Relaxed structures from a DFT study of an N vacancy near the interface of amorphous Al2O3 on amorphous Si3N4

They can include metastable forms and reference structures, such as a clean host or a free molecule. Learned potentials proposed many of the starting structures, and made any amorphous part.

A periodic cell (Al104N143O156Si108, charge +2, net moment 1 μB), relaxed in HSE06:
511
Lattice="11 11 0 -11 11 0 0 0 22.616" pbc="T T T"
Si 0.857 6.2 0.143
Si 0.848 17.196 0.126
O 0.075 4.749 0.244
Si 5.814 12.132 0.203
N -4.46 13.678 0.217
N 6.596 13.681 0.172
O 0.085 15.736 0.217
N 4.45 15.844 0.203
N 4.481 4.846 0.302
Si -5.234 12.143 0.264
N -0.314 1.936 0.37
N -0.289 12.917 0.418
N 0.115 21.254 0.44
O -0.006 7.518 0.511
N 0.104 10.23 0.459
O 0.004 18.533 0.489
Si -0.884 8.881 0.716
Si 5.915 15.198 0.677
Si -0.874 19.887 0.695
Al -2.329 2.387 0.842
N 2.215 3.228 0.841
Al 1.992 9.9 0.764
N 2.25 14.212 0.773
Si -5.042 15.197 0.765
Al -9.02 9.958 0.86
Al -2.209 13.358 0.971
O -2.438 11.566 1.111
O 8.627 11.571 1.102
Si 3.152 12.742 1.07
N 2.159 6.037 1.215
Si -7.907 12.76 1.169
Si 3.094 15.616 1.247
N 2.162 17.046 1.174
Si 3.111 4.618 1.308
Si 3.292 7.316 1.414
N 6.89 9.129 1.369
N -4.119 9.171 1.355
N 1.955 11.613 1.353
Si 3.277 18.327 1.399
Si 0.126 0.67 1.504
Si 0.288 11.653 1.522
N -2.277 6.035 1.582
N -9.154 11.667 1.649
N -2.249 17.019 1.659
N -4.992 11.59 1.848
N 6.083 11.589 1.785
N 2.499 8.691 2.029
Si -3.552 10.72 1.99
Si 7.497 10.689 1.96
N -8.5 8.696 2.063
N -1.505 19.97 2.247
N -1.476 8.927 2.293
N -4.601 15.654 2.348
N 6.298 15.681 2.265
N -6.317 7.016 2.361
N 4.679 7.009 2.401
N -2.334 3.234 2.518
Si -3.029 4.807 2.526
Si -5.102 8.342 2.489
Si 5.861 8.348 2.529
N 4.046 12.886 2.534
Si -2.251 7.407 2.628
N -6.996 12.91 2.609
Si -2.351 18.468 2.612
N -2.189 14.153 2.685
Si -2.88 15.729 2.664
N 3.605 15.488 2.943
N 3.623 4.519 3.022
Si 4.917 11.422 3.041
Si -6.163 11.379 3.107
Si 4.998 16.468 3.127
N -0.169 0.326 3.15
Si 5.083 5.468 3.177
N -6.094 9.538 3.191
N 4.863 9.604 3.155
N -0.082 11.298 3.156
N -3.848 7.467 3.3
N 7.088 7.465 3.344
Si -7.725 9.212 3.499
Si 3.216 9.291 3.462
Si -1.312 10.109 3.577
Si 9.671 10.095 3.581
N 8.076 10.747 3.61
N -2.916 10.767 3.633
Si 3.353 13.935 3.702
Si -9.567 11.742 3.779
Si -7.644 13.973 3.776
N -8.005 10.919 3.889
N 2.883 10.953 3.902
N 1.646 2.469 4.038
N -1.299 6.987 3.98
N 1.684 13.483 3.981
N -1.508 18.197 4.035
Si 1.345 11.812 4.053
N 0.358 15.903 4.113
Si -2.262 3.247 4.217
N -2.846 5.01 4.342
Si -2.139 14.101 4.439
N -2.582 15.965 4.445
N 5.69 11.821 4.516
N -5.388 11.731 4.576
Si -3.919 6.475 4.668
Si -0.845 16.804 4.678
Si -3.768 17.419 4.708
N -0.704 3.899 4.787
N -5.432 5.695 4.753
N -5.313 16.634 4.797
Si -1.184 5.544 4.854
Si -3.778 11.431 4.978
Si 7.27 11.438 4.953
Si 0.711 14.556 4.976
N -8.223 8.795 5.143
N 2.771 8.783 5.111
N -0.934 9.413 5.128
N -0.968 20.487 5.153
Si 0.659 3.041 5.32
N -3.312 13.185 5.299
N 7.939 13.189 5.287
N 4.036 13.815 5.328
N -7 13.792 5.396
Si -1.569 7.854 5.485
N -9.816 11.222 5.523
N -0.761 13.787 5.494
Si -8.25 10.506 5.58
Si 2.755 10.484 5.595
Si -1.654 18.948 5.582
N 1.182 11.195 5.675
N -3.307 7.456 5.92
Si -6.096 12.391 5.928
Si 4.933 12.431 5.876
N -3.353 18.46 5.99
N -0.783 6.492 6.233
N -0.717 17.668 6.201
N -3.778 10.289 6.336
N 7.265 10.312 6.315
Si -0.112 10.368 6.337
Si -0.05 21.386 6.289
Si 5.194 5.514 6.425
Si 5.202 16.518 6.414
Si 2.949 7.818 6.482
N 1.51 14.731 6.511
Si 2.982 18.826 6.506
N 1.472 3.693 6.63
N -7.2 11.298 6.643
N 3.874 11.288 6.59
N -6.338 7.226 6.726
N 4.619 7.214 6.721
Si 3.177 14.438 6.687
Si 3.196 3.423 6.768
Si -3.803 13.897 6.817
Si 7.312 13.909 6.794
N -1.246 11.476 7.006
N 3.767 4.952 7.069
Si -3.764 8.642 7.054
Si 7.217 8.659 7.073
N 9.828 11.475 7.053
N 6.153 12.657 7.119
N 3.826 15.929 7.091
N 1.831 6.705 7.248
N -4.94 12.638 7.2
Si -0.946 13.144 7.157
N 6.368 15.388 7.209
N 1.881 17.715 7.242
N -4.72 15.374 7.265
Si -0.825 2.032 7.514
Si -2.62 10.675 7.54
Si 8.414 10.67 7.523
Si 0.158 6.436 7.611
N 0.465 9.386 7.608
Si 0.195 17.489 7.566
N 0.519 20.423 7.584
N -2.199 8.984 7.68
N 8.826 8.982 7.653
N 3.2 8.978 7.814
N -2.355 13.863 7.82
N -2.252 2.882 7.854
N -7.762 8.969 7.858
N 3.539 13.507 8.099
Si 0.893 14.911 8.142
Si 4.573 8.003 8.228
Si 3.56 11.817 8.194
N -7.491 13.515 8.185
Si 0.904 3.905 8.317
Si 2.949 5.846 8.28
Si -6.399 7.978 8.254
Si -7.437 11.817 8.257
Si 2.958 16.818 8.265
N -4.766 8.392 8.544
N 6.203 8.437 8.531
N 0.275 13.358 8.461
N -0.279 16.07 8.48
N -0.293 5.033 8.568
Si -0.824 8.851 8.614
Si -9.128 9.629 8.645
Si 1.841 9.639 8.619
Si -0.783 19.868 8.586
N 0.34 2.352 8.726
N 2.078 11.305 8.794
Si -4.701 12.116 8.839
Si 6.316 12.116 8.774
N -8.905 11.297 8.883
N -0.35 7.339 8.962
N -3.354 11.049 9.047
N 7.671 11.058 9.018
Si -4.92 15.075 9.043
Si 6.089 15.075 8.999
N -0.286 18.373 8.955
N 2.175 15.567 9.078
N 2.201 4.598 9.152
N 4.824 11.482 9.332
N 3.843 6.899 9.39
N -6.189 11.476 9.393
N 3.855 17.861 9.396
Si -2.664 3.264 9.524
N 6.761 13.557 9.51
Si -2.672 14.246 9.48
N -3.451 4.819 9.59
N -4.266 13.559 9.577
Si 3.308 14.403 9.576
N -3.45 15.819 9.573
Si 3.328 3.422 9.662
Si 1.217 12.518 9.668
Si 1.314 1.469 9.858
N -1.026 20.845 9.912
Si -0.412 6.057 10.013
N -1.051 9.791 9.963
N -6.282 15.329 10.019
N 4.717 15.293 9.977
Si -0.386 17.046 9.952
Si -4.765 8.429 10.284
Si 6.227 8.444 10.27
N 1.626 9.137 10.252
N 1.633 20.116 10.271
Si -2.583 10.326 10.433
Si 8.431 10.329 10.414
N 2.386 13.417 10.608
Al -7.892 8.102 10.701
Al 3.103 8.136 10.706
N -8.553 13.431 10.726
O -4.673 6.741 10.847
O 6.331 6.758 10.827
N -6.261 9.094 10.825
N 4.74 9.118 10.819
N -1.619 14.07 10.82
N -1.621 3.055 10.862
Si -3.313 5.739 10.927
Si 4.631 10.864 10.914
Si -3.297 16.751 10.895
O -1.756 17.212 10.912
O -1.774 6.211 10.967
Si 0.327 10.04 10.954
Si -6.375 10.836 10.961
N 0.31 11.828 10.973
Al 4.598 16.788 11.04
Si 0.321 20.991 10.973
N 0.347 0.785 11.104
Al 4.61 5.824 11.064
O 0.741 5.959 11.101
O 0.747 16.93 11.066
N -3.493 9.048 11.198
N 7.518 9.05 11.166
Si -1.117 1.58 11.612
Si -1.125 12.598 11.565
N -2.31 11.427 11.672
N 8.694 11.414 11.667
O 3.471 6.922 11.948
O 3.302 11.098 11.91
O 3.468 17.891 11.944
O -7.699 11.08 11.965
N -5.29 11.437 12.135
N 5.713 11.457 12.094
Al 2.672 12.748 12.305
O 0.005 9.565 12.418
Al -8.269 12.74 12.41
Al -1.753 15 12.423
O -3.308 15.99 12.43
O -0.082 20.42 12.378
Al -1.758 3.978 12.475
O -3.316 4.96 12.451
O 4.986 5.182 12.809
Al 0.969 5.804 12.798
O 4.983 16.153 12.792
Al 0.959 16.8 12.767
Al -3.612 11.303 12.891
Al 7.378 11.314 12.878
Al -3.687 8.463 12.978
Al 7.313 8.472 12.957
O -6.956 13.78 13.139
O 4.003 13.766 13.068
O -1.169 2.306 13.211
O -1.154 13.327 13.179
O -0.398 4.69 13.269
O 1.999 15.434 13.336
O -0.42 15.714 13.254
O 2.028 4.456 13.374
Al -6.243 10.241 13.404
Al 4.742 10.257 13.355
Al 5.368 12.765 13.418
O -4.826 7.237 13.466
Al -6.686 7.257 13.478
Al 4.32 7.274 13.487
O 6.178 7.251 13.463
Al -5.609 12.752 13.462
O 1.162 7.19 13.741
Al -1.055 9.722 13.706
O 1.443 12.699 13.702
O 1.184 18.172 13.73
Al -1.069 20.709 13.7
O 1.47 1.718 13.758
Al -4.506 5.49 13.818
O -2.115 8.269 13.81
Al -4.489 16.502 13.816
O -2.135 19.265 13.813
O -7.054 8.861 13.917
O 3.943 8.882 13.904
O -4.37 9.848 13.892
O 6.628 9.862 13.86
O -3.883 12.775 13.928
O 7.104 12.785 13.908
Al 0.639 14.36 13.907
Al 3.689 15.399 13.927
Al 0.683 3.377 13.95
Al 3.723 4.423 13.971
O -2.245 10.905 14.254
O 8.755 10.905 14.251
O -6.519 11.589 14.487
O 4.489 11.596 14.457
O 3.84 6.186 14.793
Al -2.187 12.709 14.85
Al 8.811 12.709 14.849
O 3.837 17.161 14.778
O 0.3 20.872 14.834
O 0.28 9.869 14.883
Al 0.883 8.209 15.034
Al 0.996 11.54 15.048
Al 0.892 19.202 15.01
O -3.14 5.973 15.087
Al -9.999 11.535 15.073
O -5.048 15.279 15.149
O 5.956 15.274 15.139
O -3.142 16.967 15.088
Al -2.19 7.428 15.411
Al -2.189 18.421 15.405
O -2.248 3.431 15.486
Al 7.471 10.258 15.539
O -2.255 14.422 15.491
Al -3.528 10.266 15.554
O 3.379 14.675 15.642
O -0.494 1.254 15.725
O 0.558 3.579 15.716
O 3.388 3.699 15.68
O -0.5 12.257 15.716
O 0.551 14.563 15.682
O -0.473 18.41 15.948
O -0.478 7.406 15.963
O -8.665 11.12 16.127
O 2.335 11.133 16.103
Al -3.546 4.572 16.177
Al 3.1 6.775 16.246
O 2.195 8.291 16.209
Al -6.743 11.255 16.209
Al 4.256 11.252 16.175
Al -3.539 15.567 16.186
Al 3.095 17.76 16.227
O 2.196 19.282 16.197
O -2.913 8.773 16.339
O 8.091 8.768 16.332
O -4.971 10.702 16.422
O 6.029 10.692 16.408
O -2.838 11.867 16.435
O 8.162 11.871 16.425
Al -6.05 14.461 16.514
Al 4.939 14.454 16.482
O 1.751 5.696 16.607
Al -0.933 14.579 16.647
O 1.746 16.681 16.578
Al -0.94 3.593 16.655
Al 1.981 3.946 16.715
Al 1.971 14.931 16.681
O -6.132 12.76 16.897
O 4.873 12.755 16.869
Al 0.164 6.307 17.186
Al 0.163 17.294 17.169
O -1.232 5.21 17.348
Al -8.668 9.708 17.276
Al 2.321 9.733 17.271
Al -4.397 12.294 17.289
Al 6.602 12.294 17.269
O 6.806 14.189 17.335
O -1.225 16.196 17.326
Al -1.108 11.815 17.363
Al 9.894 11.823 17.365
O -4.197 14.188 17.355
O -4.235 5.681 17.556
O -7.02 10.113 17.608
O 3.977 10.117 17.581
O -4.216 16.669 17.569
O 4.139 6.826 17.66
O 4.118 17.837 17.658
O -1.416 2.505 17.966
O -1.421 13.499 17.967
O -1.479 10.205 18.08
O 9.527 10.198 18.052
O -6.464 15.159 18.098
O 4.528 15.152 18.064
Al -5.185 6.979 18.232
Al 5.833 6.966 18.234
Al -2.834 8.972 18.223
Al 8.174 8.956 18.213
O 1.493 3.429 18.33
O -4.671 8.617 18.321
O 6.338 8.605 18.299
O 1.478 14.425 18.305
O 0.455 0.812 18.393
O 0.454 11.809 18.369
O 1.315 9.284 18.6
Al 5.392 10.096 18.638
O 1.305 20.274 18.592
Al -5.619 10.105 18.686
Al -4.709 15.321 18.746
Al 6.282 15.319 18.707
O 0.788 6.452 18.811
O -2.061 7.468 18.811
O -4.323 11.381 18.848
O 6.684 11.375 18.822
O 0.811 17.445 18.787
O -2.057 18.446 18.821
Al -1.837 5.778 19.327
Al 3.639 6.239 19.298
Al -0.055 10.294 19.286
Al 3.609 17.266 19.299
Al -0.071 21.272 19.258
Al 1.46 1.926 19.433
Al 1.445 12.918 19.421
Al -1.854 16.771 19.373
Al -1.808 3.162 19.526
Al -1.818 14.158 19.523
O -3.113 4.469 19.573
Al 3.976 14.387 19.62
O -3.113 15.467 19.608
O -7.755 12.812 19.73
O 3.233 12.804 19.697
Al -7.01 14.389 19.653
O -0.679 4.483 19.76
O -5.682 6.184 19.839
O 5.346 6.164 19.846
O -0.687 15.483 19.761
Al 1.233 18.825 19.849
Al 1.077 4.822 19.918
Al 1.249 7.839 19.851
Al 1.071 15.81 19.896
O 2.924 4.811 19.978
O 3.056 7.736 19.994
O 2.913 15.811 19.95
O 3.04 18.765 20.011
O 7.966 9.44 20.084
O -3.05 9.454 20.123
O -6.543 10.198 20.199
O 4.492 10.171 20.163
O -5.328 14.429 20.197
O 5.663 14.433 20.159
Al -3.136 11.302 20.313
Al 7.87 11.283 20.274
O 8.084 13.077 20.332
O -0.162 8.79 20.404
O 9.758 11.248 20.441
O -2.91 13.089 20.365
O -0.171 19.785 20.395
O -1.242 11.257 20.469
Al -1.813 8.192 20.596
Al -1.82 19.177 20.595
O 1.378 11.53 20.71
O -9.605 11.568 20.748
O 1.024 3.171 20.928
O 1.001 14.142 20.905
O -1.946 6.46 21.043
Al -7.717 11.382 21.001
Al 3.297 11.354 20.956
O 1.102 17.313 21.137
O -1.958 17.45 21.087
O 1.121 6.315 21.16
Al -6.957 8.746 21.213
Al 4.074 8.71 21.177
Al -3.819 14.39 21.23
Al 7.179 14.412 21.156
O -5.14 8.124 21.475
O 5.875 8.101 21.475
Al -0.099 0.516 21.676
Al -0.088 11.505 21.707
Al 5.297 6.339 21.848
Al -5.72 6.364 21.806
O -4.319 11.09 21.805
O 6.737 11.066 21.786
O 2.853 9.774 21.896
O -8.157 9.822 21.985
Al -3.962 9.263 22.148
O -2.244 3.748 22.178
O -4.217 5.268 22.176
Al 7.04 9.238 22.158
O -4.206 16.264 22.225
O -2.144 8.774 22.287
O -2.257 14.723 22.297
O -2.142 19.793 22.271
Al -2.33 5.49 22.446
N 4.167 12.206 22.401
O 3.881 7.437 22.487
O -7.133 7.461 22.48
N -6.914 12.199 22.5
Al -2.325 16.478 22.521
Si 0.749 3.268 22.569
Si 0.757 14.249 22.56
